L21 ScNi₂In, Hf replacing Sc (Hf_{Sc}), site fraction 1/8
functional: optB88-vdW
density of states within about 0.4 eV of the Fermi level: 0.668 states/eV per atom

trigonal Zr₆PdSn₂ (space group P31m)
functional: r2SCAN
density of states within about 0.4 eV of the Fermi level: 0.891 states/eV per atom

HfNi2Si3 (space group C2/m)
functional: HSE06
density of states within about 0.4 eV of the Fermi level: 0.258 states/eV per atom

cubic CuGa₅O₈ (space group F-43m)
functional: BEEF-vdW
density of states within about 0.4 eV of the Fermi level: 0.461 states/eV per atom
spin polarisation near the Fermi level: -13.72 %
largest spin moment on one atom: 0.103 μB

monoclinic La₃GaO (space group C2/m), neutral La-site vacancy (V_{La}) (15-fold site), periodic cell with 30 atoms
functional: PBEsol
density of states within about 0.4 eV of the Fermi level: 0.945 states/eV per atom

tetragonal AgCu₃Zn₄ (space group P4/mmm), Au replacing Cu (Au_{Cu}) (site 3 of 3), site fraction 1/12
functional: PBEsol
density of states within about 0.4 eV of the Fermi level: 0.254 states/eV per atom

rhombohedral Ba₂PdCuAl₆ (space group R-3m), La replacing Ba (La_{Ba}), site fraction 1/8
functional: PBEsol
density of states within about 0.4 eV of the Fermi level: 0.349 states/eV per atom

monoclinic Zr₄NiSi₄ (space group C2/m), neutral Si-site vacancy (V_{Si}) (9-fold site), periodic cell with 27 atoms
functional: r²SCAN+SOC
remark: doubtful: the average over energy may be far from the value at the Fermi level itself, and can even change the other way
density of states within about 0.4 eV of the Fermi level: 0.545 states/eV per atom

Ti6Pb2O (space group P-3m1), Ge substituting for Pb, 1 in 6
functional: r2SCAN
density of states within about 0.4 eV of the Fermi level: 0.907 states/eV per atom

cubic perovskite strontium nickelate, Zn replacing Ni (Zn_{Ni}), site fraction 1/8
functional: MS-PBEl
remark: doubtful
density of states within about 0.4 eV of the Fermi level: 0.760 states/eV per atom
spin polarisation near the Fermi level: -32.91 %
net spin moment of the cell: 5.752 μB
largest spin moment on one atom: 0.506 μB

orthorhombic Sc₅Sb₄Bi (space group Immm), neutral Sc-site vacancy (V_{Sc}) (site 2 of 3), periodic cell with 30 atoms
functional: r2SCAN
density of states within about 0.4 eV of the Fermi level: 0.292 states/eV per atom

cubic Mg₃Y (space group Pm-3m), neutral Y-site vacancy (V_{Y}), periodic cell with 32 atoms
functional: vdW-DF3-opt2
remark: doubtful
density of states within about 0.4 eV of the Fermi level: 0.823 states/eV per atom

monoclinic SiSn (space group P2/m), neutral Sn self-interstitial (Snᵢ), periodic cell with 24 atoms
functional: vdW-DF2
density of states within about 0.4 eV of the Fermi level: 0.368 states/eV per atom

kotulskite (palladium monotelluride) (space group P6₃/mmc), Cl replacing Te (Cl_{Te}), site fraction 1/16
functional: r2SCAN
density of states within about 0.4 eV of the Fermi level: 0.513 states/eV per atom

Ga2Al3N3P2 (space group R3m), S substituting for P (next to 1 Al and 3 Ga), 1 in 8
functional: LDA
density of states within about 0.4 eV of the Fermi level: 0.095 states/eV per atom

LaRuRhAs2 (space group I-4m2), neutral Ru interstitial, 25-atom cell
functional: r²SCAN-L
density of states within about 0.4 eV of the Fermi level: 0.549 states/eV per atom